First-principles data

[PBE+U] Cs2Rb2Fe3O5 [P-1]: E_form = -1.42 eV per atom
[PBE] bismuth monoiodide [Fm-3m, no. 225]: average DOS within approximately ±0.2 eV of the Fermi level = 0.850 states/eV per atom, ⟨vF⟩ = 10.13 10⁵ m/s
[PBE+D3(BJ)] Mo3Se8Ta [Imm2, no. 44], +1% biaxial strain in the (010) plane: lattice constant a = 3.351 angstrom, unit-cell edge length b = 25.10 angstrom, cell parameter along the c axis = 5.809 angstrom, mass density = 7.480 g/cc, nearest-neighbor distance averaged over all atoms = 2.546 angstrom, shortest Ta nearest-neighbour distance = 2.571 angstrom
[LDA] NVW [Cm, no. 8]: cell volume per atom = 11.0 Å³/atom
[PBEsol] AsGa3In4Sb6 [R3m, no. 160]: mass density = 5.618 g/cc, nearest-neighbor distance averaged over all atoms = 2.678 angstrom, lattice constant a = 4.448 angstrom, cell parameter along the c axis = 76.28 angstrom, ⟨d⟩ from the Sb site to its 4 NNs = 2.741 angstrom
[rVV10] SnZnTe2 [P-6m2] (remark: doubtful: the gap is so narrow that the bands may be inverted): directionally averaged hole effective mass (harmonic mean) = 0.467 m₀
[PBEsol] cubic LaAlO3 [Pm-3m], +3% uniaxial strain along [111]: lowest Γ-point phonon frequency excluding acoustic modes (imaginary reported as negative) = 107.5 cm-1
[PBEsol] Mo4Ti [R-3m, no. 166]: cell volume per atom = 15.8 Å³/atom
[r²SCAN] Sb2SeTe2, sheet: electron affinity χ = 4.33 eV
[PBEsol] Cu2STe [Cm, no. 8], on the lattice of Mn2STe: nearest-neighbor distance averaged over all atoms = 2.316 angstrom, average distance from the Cu site to its first coordination shell = 2.302 angstrom
[PBE] La2LuO6Y [Pm, no. 6]: lattice constant a = 6.042 angstrom, unit-cell edge length b = 3.857 angstrom, cell parameter along the c axis = 6.454 angstrom, mass density = 7.043 g/cc, nearest-neighbor distance averaged over all atoms = 2.287 angstrom, β (conventional cell) = 91.69 degrees
[LDA (VWN)] Mo2Si4TiZr [Pmm2, no. 25], +2% uniaxial strain along [001], other dimensions held: calculated Eg = 0.00 eV
[LDA] TaRe3S4Te4 [R3m]: E_form = -0.57 eV per atom
[GW (G0W0 from LDA)] Al2As2GaP [P3m1, no. 156], +1% uniaxial strain along [0001], other dimensions held: calculated smallest valence-to-conduction band gap at the same k-point = 1.863 eV
[LDA] Pt2Ru3 [I4/mmm, no. 139]: calculated Eg = 0.00 eV
[AM05] In2NP [P3m1, no. 156]: E_form = 0.04 eV per atom